orthorhombic TiFeGe in Amm2
functional: r2SCAN meta-GGA
volume: 14.1 Å³/atom

orthorhombic SrSc2Ga4 in Immm
functional: r2SCAN meta-GGA
volume: 22.0 Å³/atom